At the LAK level, Ta3Nb3C2N (space group P3) shows a density of states within about 0.4 eV of the Fermi energy of 0.321 states/eV per atom. According to PBEsol, ScMo2Ga4 intermetallic (space group I4/mmm) has a ΔEf of -0.4 eV/atom. At the vdW-DF level, an As atom occupying a Se lattice site (site 6 of 7) in ordered CdS0.125Se0.875 (space group Pm) (dopant: As, 7.14%) shows a calculated largest eigenvalue gap in the neighborhood of the Fermi level of 0.402 eV and a calculated energy separation between the highest filled and lowest empty states of 0.000 eV. According to PBEsol, the (11-20) surface of ordered Hg0.8Zn0.2Se0.2Te0.8 (space group R3m) (film thickness 6.7 Å) has an electron affinity of 4.2 eV.